r²SCAN run on Au₇InAl₂ [I4/mmm] finished: colour CIELAB (L*) = 90, colour CIELAB (a*) = 2, colour CIELAB (b*) = 2, colour CIELAB (C*) = 3
r2SCAN+U shifted to the HSE06 gap run on Co₂As₂O₇ [Cm] finished: onset of direct absorption at 1 per μm = 4.19 eV, theoretical onset above band gap = 0.40 eV, onset of direct absorption at 10 per μm = 5.25 eV, direct absorption at 589 nm = 0.00 per μm, efficiency of an ideal solar cell 0.5 μm thick by direct absorption = 0.1 %
r2SCAN+rVV10 run on AgSbSe₂ [C2/c] finished: mean Bader charge (Ag) = 0.34 e, mean Bader charge (Sb) = 0.96 e, mean Bader charge (Se) = -0.65 e
r²SCAN run on Mg₄Pd₅Sn [P4/mmm] finished: elastic constant (C11) = 115 GPa, elastic constant (C12) = 109 GPa, elastic constant (C13) = 91.5 GPa, elastic constant (C33) = 151 GPa, elastic constant (C44) = 48.9 GPa, elastic constant (C66) = 58.1 GPa